Computed values

formula	space group	system	theory	calculated band gap E_g [eV]
orthorhombic BaSrZr2O6	Imm2, no. 44	under 4 GPa	HSE06@PBE	5.42